{"compound": "m-HfO2", "system": "Si_Hf–Ba_Hf center, charge state -2", "method": "r²SCAN", "QTAIM charge of a single O atom 1.1 Å away from the defect centre [e]": -1.51, "QTAIM charge of a single O atom 1.9 Å away from the defect centre [e]": -1.42, "QTAIM charge of a single O atom 2.2 Å away from the defect centre [e]": -1.48, "QTAIM charge of a single O atom 2.7 Å away from the defect centre [e]": -1.34, "QTAIM charge of a single Hf atom 2.9 Å away from the defect centre [e]": 2.63, "Bader charge on a single O atom at 3.2 Å from the defect centre, the lower of 2 distinct values there [e]": -1.46}
{"compound": "ordered Hf0.5Zr0.5O2", "space_group": "Pc", "system": "Pt_Hf, polar orthorhombic phase, Hf and Zr in alternate (001) planes, charge -1, spin 1/2, about C1 symmetry, nucleus: Pt with 5 O at 2.02 to 2.20 Å, part of the defect and with the most spin", "method": "r2SCAN on HSE06 geometries", "remark": "transition-metal guests' couplings missed their lab check; much of the isotropic part may be the PAW potential's error; the orbital term is left out, and may be large; in a test radical the isotropic part was over 25% off the all-electron value", "isotropic ¹⁹⁵Pt hyperfine coupling constant A_iso [MHz]": 1999}